Calculated properties

Compound & Space group & Case & Method & Computed smallest direct gap [eV] \\
\hline
orthorhombic BiLiRb$_2$ & Cmcm & -1% biaxial strain parallel to (001) & r2SCAN+SOC & 0.586 \\